At the optPBE-vdW level, the (110) surface of ScTiCo2 [Fm-3m] (8.5 Å film) shows a density of states within about 0.2 eV of the Fermi energy of 0.739 states/eV per atom and a maximum site-projected spin moment of 0.002 μ_B.

At the LDA level, Fe2Co3Pt2 [C2/m] shows a density of states within about 0.4 eV of the Fermi energy of 1.258 states/eV per atom, a spin polarization near the Fermi level of -29.77 % and a maximum site-projected spin moment of 2.593 μ_B.

At the r2SCAN level, a (100) slab of W5Ag3 [Immm] (film thickness 5.0 Å) (remark: doubtful: the cell's symmetry or starting geometry may have kept it from a lower structure) shows a density of states within about 0.2 eV of the Fermi energy of 0.917 states/eV per atom.

According to HSE12s, O-site N (site 2 of 4) in InCuGa2O4 [P-1] (1/16 substitution) has a density of states within about 0.4 eV of the Fermi energy of 0.085 states/eV per atom.

According to MS0, a (001) slab of YIr4Ga6 [I-42m] (film thickness 13.8 Å) has a WF of 4.58 eV.

At the r2SCAN level, a (11-20) slab of TiIrGe [P-6m2] (film thickness 4.2 Å) shows a density of states within about 0.2 eV of the Fermi energy of 0.946 states/eV per atom.

According to HSE06, Cd substituting for Ga in Y5Ru2Ga [Fmmm] (1 in 4) has a substitution energy of 0.51 eV.

According to BLYP, C-site P in WC-type molybdenum monocarbide (1/18 substitution) has a density of states within about 0.4 eV of the Fermi energy of 0.233 states/eV per atom.

At the PBEsol level, a (110) slab of Hf3Mn2Ir [P4/mmm] (film thickness 8.9 Å) shows a total magnetic moment per atom of 0.45 μ_B/atom.

According to PBEsol, a (001) slab of NiCr2S4 [C2/m] (film thickness 5.1 Å) has a density of states within about 0.2 eV of the Fermi energy of 0.852 states/eV per atom, a maximum site-projected spin moment of 0.000 μ_B and a spin polarization near the Fermi level of -13.78 %.

According to BLYP, PbCo2F6 [P-31m] has a maximum site-projected spin moment of 2.674 μ_B.

According to PBEsol, ordered LaInZnTe0.5Se2.5 [Pm] has a hole conductivity effective mass (directional harmonic mean) of 0.800 m0, a Voigt–Reuss–Hill shear modulus of 15.38 GPa, a VRH Young's modulus of 38.23 GPa, a Γ-point frequency of the computational cell's topmost phonon branch of 214.2 cm^-1, an E_mix (ref. LaInZnTe3 and LaInZnSe3, both P21/m) of 6.302 meV atom⁻¹ and a ν_H of 0.242.

According to HSE06+D3, a two-dimensional structure of ordered W0.5Mo0.5SSe [C2/m] (thickness of 2 layers) has a valence band maximum below the vacuum level of 6.22 eV.

At the HSE06 level, a (11-20) slab of Nb2VWC3 [R3m] (film thickness 6.1 Å) shows a density of states within about 0.2 eV of the Fermi energy of 0.343 states/eV per atom.

At the PBEsol level, a (11-20) slab of Cr4AuGaC2 [P-6m2] (film thickness 4.3 Å) shows a WF of 4.40 eV.

At the HSE06 level, a (001) slab of ScNiAl2 [Cmcm] (film thickness 6.6 Å) shows a WF of 3.99 eV.

According to MS1, the (100) surface of Ni2Si [P4/nmm] (8.5 Å film) has a density of states within about 0.2 eV of the Fermi energy of 0.346 states/eV per atom.

At the LDA level, a (100) slab of TaRuAu [I4mm] (film thickness 13.2 Å) (remark: doubtful: it includes the strain energy of another functional's geometry) shows a γ_surf of 2.82 J/m2.

According to r2SCAN, La-site Sr in LaNi2O4 [C2/c] (1/4 substitution) has a total magnetic moment per cell of 5 μ_B and a maximum site-projected spin moment of 0.702 μ_B.

According to r2SCAN+SOC, a (110) slab of HfZrMoZn [F-43m] (film thickness 4.7 Å) has a WF of 4.09 eV.

At the LDA level, a neutral missing Rh atom in a sheet of RhGaSe3 (20 atoms per supercell) (remark: doubtful) shows a WF of 5.54 eV.

According to LDA, a two-dimensional structure of ordered MoTe0.25Se0.5S1.25 (remark: doubtful) has an electron affinity χ of 4.11 eV.

According to SCAN, HfZrMoGe2 [Cmmm] has a density of states within about 0.4 eV of the Fermi energy of 0.328 states/eV per atom.

According to rMS-RPBEl, yttrium tantalate [I41md] has a hole conductivity effective mass (directional harmonic mean) of 2.107 m0.